{"formula": "beta-silicon nitride", "case": "Rh replacing Si (Rh_Si), net spin moment: 0 μB for charge +1, 1 μB for charge 0", "xc": "r2SCAN meta-GGA", "remark": "such values missed their lab check", "free-to-bound emission linewidth at 0 K (electron capture in charge state +1) [eV]": 0.51}
{"formula": "amorphous HfO2 with 6.7 OH per 100 Å² of surface", "case": "reaction butanal → butanal* (bound by its C and its O), 1.19 nm² supercell, gas pressure 10 Pa", "xc": "transition-state theory on ωB97M-V//r²SCAN+rVV10", "remark": "r2SCAN+rVV10 missed its lab check on sticking probabilities; one patch of a glass that a learned potential made; the product can fall back, so it assumes a further step that takes 1 s; with estimated vibrations", "log10 of the net turnover frequency in s⁻¹ at 150 °C, neglecting competing reactions": -4.3, "log10 of the net turnover frequency in s⁻¹ at 250 °C, neglecting competing reactions": -5.5, "log10 of the net turnover frequency in s⁻¹ at 350 °C, neglecting competing reactions": -6.8, "log10 of the net turnover frequency in s⁻¹ at 450 °C, neglecting competing reactions": -7.7}
{"formula": "AlN(0001) slab in which three of every four top aluminum atoms carry NH2 and the fourth carries NH3", "case": "reaction N-H* + MoF6 → N-MoF5* + HF, surface cell area 1.00 nm²", "xc": "rev-vdW-DF2//r²SCAN+rVV10", "remark": "r2SCAN+rVV10 missed its lab check on barriers; a lower path may exist; a proton moves first, over the path's highest saddle; includes a surface proton's move; other bonds change too; the polar slab has an unscreened field", "reaction barrier from the adsorbed state [eV]": 0.42}
{"formula": "O vacancy in the vicinity of the a-SiO2/a-ZrO2 interface", "case": "1.2 Å into the amorphous ZrO2 from interface 1, total charge +1, reaction: H in the O vacancy → the vacancy + H on a nearby anion", "xc": "HISS + transition-state theory with a kT/h prefactor", "remark": "one path at one site in one model; an end point may not be fully relaxed; more than one step, with one saddle converged; not checked against measurements", "log10(kf/s⁻¹) with zero-point energy correction at 125 °C": -22.4, "log10(kf/s⁻¹) with zero-point energy correction at 400 °C": -7.7}
{"formula": "amorphous InGaZnO4 (cooled at 3 K/ps)", "case": "In atom (neighbours O at 2.05, 2.09, 2.14, 2.15 and 2.28 Å; nearest metal Zn at 2.83 Å; 4.32 Å from the defect) at an O vacancy (charge +1; the missing O was bonded to 1 In, 1 Ga and 1 Zn; nearest metals In at 2.0 Å, Zn at 2.0 Å, Ga at 2.6 Å, Ga at 3.2 Å and In at 3.8 Å)", "xc": "LAK on r²SCAN geometries", "remark": "a learned potential made the glass; it may ionize in a larger cell; this form is never the stable one in HSE06", "s-channel spin population in the atom's projector augmented-wave sphere [electrons]": 0.003, "l = 1 projected spin population in the atom's PAW augmentation sphere [electrons]": 0.001, "l = 2 spin population in the atom's PAW augmentation sphere [electrons]": 0.000}
{"formula": "hydroxylated (0001) surface of α-Al2O3 with a bridging OH density of 15.3 nm⁻²", "case": "C atom (bonded to H, O and 2 C; one of 4 alike) of intact adsorbed Hf(OiPr)4, coverage 0.73 × 10¹⁴ cm⁻²", "xc": "r²SCAN ΔSCF on r²SCAN+rVV10 geometries", "remark": "its lab check passed, but had no case like this", "BE(C 1s) relative to E_vac of the surface prior to adsorption (single-line experimental calibration) [eV]": 290.85}
{"formula": "Br⁻ + SO2⁺ ion-pair channel of gas-phase SO2Br under electron impact", "xc": "r²SCAN-D4//ωB97X-D3(BJ)", "remark": "not checked against measurements", "reaction threshold energy from thermochemistry at 0 K [eV]": 9.16}
{"formula": "3C-SiC", "sg": "F-43m", "case": "F on C's site, charge +3, no free-carrier scattering, 1e20 defects/cm³", "xc": "r²SCAN + T-matrix and Boltzmann transport", "remark": "this method missed its lab check on dopants that give free carriers; the defect's scattering is probably a little low; rough, as a distortion around the defect is nearly unstable", "phonon thermal conductivity at room temperature with mean free paths limited to 20 nm by boundary scattering [W/(m K)]": 30.5, "phonon thermal conductivity at room temperature with mean free paths limited to 100 nm by boundary scattering [W/(m K)]": 67.9, "phonon thermal conductivity at room temperature with mean free paths limited to 1000 nm by boundary scattering [W/(m K)]": 112}
{"formula": "product complex of the gas-phase protolysis Ru(C2H5)Cp(CO)2 + CH3OH → Ru(C2H5)(CH3O)(CO)2 + CpH", "case": "in the singlet electronic state", "xc": "PW6B95-D3(BJ)//ωB97X-D3(BJ)", "remark": "not checked against measurements", "298 K enthalpy referenced to the isolated reactants [kJ mol⁻¹]": 109.2}
{"formula": "NbS", "sg": "P-6m2", "case": "r2SCAN structure", "xc": "LAK + Boltzmann transport with a constant mean free path", "remark": "the same calculation in r2SCAN missed its lab check", "apparent carrier conc. n_Hall at 295 K (from magnitude of avg. RH) [×10²² cm⁻³]": 6.29, "Hall mobility per nm of mean free path at 295 K [cm2/V·s]": 1.21}
{"formula": "Cu_5 cluster on the bare buckled-dimer Si(100) surface in its p(2×2) cell", "case": "putative global minimum, unreacted with the surface", "xc": "r²SCAN+rVV10", "remark": "this method missed its lab check; an atom lies within the surface; rests on an intact structure that is metastable against reacting with the surface", "energy required to detach a single atom from the cluster onto the bare surface as an isolated adatom [eV]": 0.12}
{"formula": "gaseous Ga(O)H", "case": "name: hydridooxogallium", "xc": "ωB97M-V//ωB97X-D3(BJ)", "Ga 4p character of the excess-electron orbital in the relaxed anion [%]": 32, "Ga 4s character of the excess-electron orbital in the relaxed anion [%]": 24, "O 2p character of the excess-electron orbital in the relaxed anion [%]": 23, "H 1s character of the excess-electron orbital in the relaxed anion [%]": 13, "proportion of the added electron's orbital lying outside the occupied shells of the free atoms at the optimized anion geometry [%]": 8, "rms radius of the anion orbital holding the extra electron after geometry relaxation [Å]": 2.0}
{"formula": "single Nb adatom on a free-standing pristine InSe monolayer", "case": "activated state for permeation through the membrane", "xc": "r²SCAN+rVV10", "remark": "the highest hop lies on one face, not in the crossing", "vertical distance from the sheet midplane [Å]": 3.50, "Bader charge of Nb [e]": 1.21, "Nb magnetic moment (Hirshfeld) [Bohr magnetons]": 1.26, "total spin moment of the cell [Bohr magnetons]": 1, "closest Nb–Se distance [Å]": 2.49, "closest Nb–In distance [Å]": 2.71}
{"formula": "NbSi2", "sg": "P6222", "case": "randomly placed Si vacancies, 12.2 per 100 lattice sites, or 18% of the Si sites", "xc": "r²SCAN on PBEsol geometries", "remark": "many defects may have changed form on relaxing; not fully relaxed", "approximate Nb share of the projected DOS at the Fermi level [%]": 86, "approximate Si share of the projected DOS at the Fermi level [%]": 14}
{"formula": "freestanding (001)-oriented brookite (Pbca) TiO2 film 6 cation layers thick", "case": "indices referred to a 9.2 × 5.4 × 5.1 Å cell, in-plane lattice parameters optimized, as-cut areas used, clean surfaces", "xc": "one-shot HSE06 on r²SCAN+rVV10 orbitals and geometries", "remark": "not checked against measurements; one-shot gaps come out too wide in this compound; the k-mesh can miss a band edge", "EA (bulk band edge, mean of both faces) [eV]": 3.95}
{"formula": "AlMe2Cl adsorbed on α-cristobalite SiO2(101) with 4.9 Si-CH3 per nm²", "case": "coverage 0.61 per nm², intact", "xc": "ωB97M-V//r²SCAN+rVV10", "remark": "not checked against measurements; counts from the monomer, though the vapour can be largely dimers", "adsorption energy E_ads (negative = exothermic) [eV]": -0.53}
{"formula": "Pt/Pt(111), single adatom at a B-type step", "xc": "transition-state theory on PBEsol", "remark": "the same calculation in r2SCAN+rVV10 missed its lab check on barriers", "hop frequency per pathway along the bottom of the step at 25 °C [s⁻¹]": 0.18, "hop frequency per pathway along the bottom of the step at 100 °C [s⁻¹]": 75, "hop frequency per pathway along the bottom of the step at 250 °C [s⁻¹]": 70000, "hop frequency per pathway along the bottom of the step at 400 °C [s⁻¹]": 3.1e+06}
{"formula": "cubic Mo (molybdenum)", "sg": "Im-3m, no. 229", "case": "argon replacing molybdenum at the pure edge (1/2)⟨111⟩ dislocation, dislocation with b = 1/2⟨111⟩ lying along ⟨112⟩ in the (110) slip plane, defect–image distance 7.7 Å along the line", "xc": "RPBE on PBEsol geometries", "remark": "the same calculation in r2SCAN missed its lab check in other metals", "dislocation binding energy Eb (Eb > 0 means attraction) [eV]": 2.21}
{"formula": "Si0.5Ge0.5(100)-(2×1), one H on each dimer atom, with 6.5 H nm⁻² subsequently substituted by Cl", "case": "1.23 nm² supercell", "xc": "r²SCAN+rVV10", "remark": "one random arrangement of the alloy", "broken back-bond count per simulation cell": 0.0}
{"formula": "β-ZrF4(100) + 1 ZrF4 unit", "case": "reaction Zr(hfac)2* + F* + Hhfac(g) → Zr(hfac)3* + HF(g) at the added Zr atom (originally bonded to 6 F), 1.54 nm² supercell", "xc": "HSE06-D3(BJ)//r²SCAN+rVV10", "remark": "not checked against measurements; crowded by its periodic images", "reaction energy of the ligand's uptake [eV]": 0.02}
{"formula": "aqueous cleavage of the Si-O bond of Si(CH3)2(CH2OC(O)(C(CH3)(=CH2)))-OCH3 by OH⁻", "case": "explicit solvation by 3 further H2O, 1 mol dm⁻³ etchant, by an associative mechanism", "xc": "ωB97M-V/SMD//B3LYP-D4", "remark": "this method missed its lab check", "ΔE‡_elec(gas) contribution to ΔG‡ (25 °C) [kJ mol⁻¹]": -62.6, "continuum solvation correction ΔΔG_solv to the free-energy barrier at 25 °C [kJ mol⁻¹]": 45.9, "contribution of the zero-point energy change to the free energy of activation at 25 °C [kJ mol⁻¹]": 9.8, "thermal enthalpy term in the activation free energy at 25 °C [kJ mol⁻¹]": -2.3, "−TΔS‡ at 25 °C [kJ mol⁻¹]": 60.6}
{"formula": "the reaction Ru(CH3)Cp(CO)2* → Ru(cyclo[CCHCHCHCH])(CH3)(CO)2* + H* on Ru(0001)", "xc": "rev-vdW-DF2", "remark": "this method missed its lab check; it probably has a faster way to split", "activation energy from the adsorbed reactant [eV]": 0.19, "TS energy vs. gas-phase reactant [eV]": -2.64}
{"formula": "corundum-type gallia", "case": "Ta replacing Ga (Ta_Ga)", "xc": "r²SCAN with HSE06 band edges + a polaron self-interaction correction", "remark": "spin-orbit coupling matters here, and is left out; less sure for a partly filled d or f shell; the host's gap may be too narrow", "(+2/+1) level relative to the valence band maximum [eV]": 4.03, "(+2/+1) level's depth below the conduction band minimum [eV]": 0.60}
{"formula": "He + Rb system (two neutral atoms in free space)", "case": "lowest-energy state found, with respect to the isolated atoms", "xc": "scalar-relativistic ωB97M-V", "remark": "not checked against measurements", "E_int at R = 1.3 Å [eV]": 9.672, "E_int at R = 1.4 Å [eV]": 6.909, "E_int at R = 1.5 Å [eV]": 4.906, "E_int at R = 1.6 Å [eV]": 3.468, "E_int at R = 1.8 Å [eV]": 1.723, "E_int at R = 2 Å [eV]": 0.868}